DFT results

At the PBEsol (partly with r2SCAN force constants) + T-matrix and Boltzmann transport level, P on N's site in wurtzite AlN [P63mc] (charge +1, 1 unpaired electron, no free-carrier scattering, averaged over directions) (remark: the same calculation in r2SCAN missed its lab check on dopants that give free carriers; the defect's scattering is probably a little low; leaves out scattering by the defect's spin or reorientation; sensitive to a small gap between the defect's levels) shows a concentration of defects at which the phonon thermal conductivity at 300 K falls by 10% of 2.1e+18 cm^-3 and a concentration of defects at which the phonon thermal conductivity at 300 K falls by 50% of 3.1e+19 cm^-3.

According to r²SCAN, a-InGaZnO (In:Ga:Zn = 2:1:3) with one O atom replaced by N (at an O site originally bonded to Ga at 1.86 Å, Zn at 1.95 Å, Ga at 1.95 Å) (remark: a learned potential made the glass; not checked against measurements, and a related check on crystals missed; the RPA puts such levels lower in energy; one site in one model) has a (+/−) thermodynamic transition level below the conduction band edge of 0.56 eV.

At the transition-state theory on rev-vdW-DF2//r2SCAN+rVV10 level, the reaction [C2H3O2]* + Ru(PhEt)(Et-chd) → [C2H3O2]Ru(PhEt)* + Et-chd (Ru(PhEt)(Et-chd) = (1-ethyl-1,4-cyclohexadiene)(ethylbenzene)ruthenium) at a full inhibitor layer of acetic acid (bound by AcOH → C2H3O2* + ½ H2; 7.6 per nm²), less one molecule per cell, on bare Ru(0001) slab (1.57 nm² slab cell, gas phase at 10 Pa) (remark: not checked against measurements; from a constrained structure, not a true saddle; with estimated vibrations) shows a kB T² d ln k/dT for the reaction from the adsorbed state at 250 °C of 2.61 eV, a log10 of the rate constant from the adsorbed state in s⁻¹ at 250 °C of -10.1 and a log10 of the reaction probability at 250 °C of -25.7.

At the r2SCAN+rVV10 level, the P21/c monoclinic phase of HfO2 with Mg dopants at 3.12% of cation sites and charge-neutralizing O vacancies at 1.56% of sites (coherent with the (111) plane of the polar phase at -3% biaxial strain, in its own most stable orientation, one SQS supercell (Hf31MgO63)) (remark: not checked against measurements; the monoclinic phase is strongly distorted) shows a shortest axis of the pseudocubic unit cell of 5.007 Å, a median of the three pseudocubic lattice parameters of 5.121 Å and a longest pseudocubic lattice parameter of 5.307 Å.

According to HSE06 on r2SCAN geometries, a Ga atom (bonded to 4 O; 3.73 Å from the defect) at interstitial H (charge -1; as a hydroxyl; nearest metals Ga at 2.4 Å, Ga at 2.5 Å, Zn at 2.5 Å, Zn at 3.2 Å and In at 3.4 Å) in low-density a-InGaZnO4 (ρ = 4.75 g/cm³) (remark: such values missed their lab check; a learned potential made the glass; metals trap two of the electrons, and in HSE06 such forms are almost never as stable as charge +1; includes a lasting rearrangement of the glass) has a ⁷¹Ga QCC (C_Q) of 18.6 MHz.

At the HSE06 level, oxygen vacancy in amorphous In–Ga–O (In:Ga = 1:5) (EF at the CBM, referenced to ½O2) (remark: a learned potential made the glass; not checked against measurements) shows a σ(E_f) at the most stable site across samples, q = +2 of 0.17 eV and a σ(E_f) at the most stable site across samples, q = 0 of 0.20 eV.

At the PBE0-D3(BJ)//ωB97X-D3(BJ) level, the gas-phase dissociative ionization e⁻ + Ni(CO)2(py) → Ni(CO)(py)⁺ + CO + 2 e⁻ (py: pyridine) (remark: not checked against measurements; the double hybrid and the other functionals disagree) shows a 0 K thermochemical threshold energy of 7.23 eV.

According to r2SCAN+rVV10, the reaction Mn* + 2 Cl* + 2 pyridine(g) → Mn vacancy + MnCl2(py)2(g) (py = pyridine) at a top Mn atom (originally bonded to 5 Cl) on (10-14) surface of MnCl2 (surface area of 1.58 nm² per cell) (remark: not checked against measurements) has a ΔE_overall per atom removed of 0.45 eV.

According to rev-vdW-DF2//r2SCAN+rVV10, the reaction Hf(NMe2)4 → C8H23HfN4* + H* (by C-H scission; Hf(NMe2)4 = tetrakis(dimethylamido)hafnium) at a full inhibitor layer of pyridine (bound by pyridine → C5H4N* + ½ H2; 4.6 per nm²) on bare Mo(110) slab (A = 1.54 nm² per cell) (remark: not checked against measurements; a product has no bond to the surface, and might desorb) has a ΔE, separated reactants → adsorbed products of 0.38 eV.

According to scalar-relativistic Hartree-Fock, an isolated pair of neutral Ga and Kr atoms (lowest electronic state found, classical scattering by the repulsive part of the potential, by centre-of-mass energy) (remark: not checked against measurements) has a momentum-transfer cross section at 100 eV of 4.22 Å², a momentum-transfer cross section at 300 eV of 2.51 Å², a momentum-transfer cross section at 1000 eV of 1.39 Å² and a momentum-transfer cross section at 3000 eV of 0.723 Å².

According to r2SCAN+rVV10, the band of the bend of SiH bonded to Cl and two Ge (mixed with the wag of SiH2 bonded to two Ge; the lower in wavenumber of 2 such; one mode per cell) at the reacting site before the step Cl* + H* → HCl(g) (with both atoms from the first of two neighbouring top atoms that aren't dimerised (SiH-Cl and SiH-H); each site atom also has an outer H) on otherwise H-covered Ge(001)-2×1, with its top layer of Si (in-plane cell area of 2.6 nm²) has a participation of the named motion in the band of 66 %.

According to scalar-relativistic ωB97M-V, an isolated neutral V–Ir atom pair (lowest electronic state found, head-on collision, vs. center-of-mass energy) (remark: not checked against measurements; lacks spin-orbit coupling, which matters here) has a classical turning point at 1 eV of 1.611 Å, a classical turning point at 3 eV of 1.552 Å, a classical turning point at 10 eV of 1.430 Å, a classical turning point at 30 eV of 1.270 Å and a classical turning point at 100 eV of 1.055 Å.